Simulation summary

Calculations on Al3V (I4/mmm) (off-stoichiometric, +0.2 at.% Al, Strukturbericht D0_22) with RPBE + dilute-defect thermodynamics (remark: the same calculation in r2SCAN missed its lab check on diffusion in compounds; a lower path may exist) yield a Q_eff (Al interstitial, ∥ c, 300 °C), formation plus migration of 5.36 eV and a Q_eff (V interstitial, ∥ c, 300 °C), formation plus migration of 7.76 eV.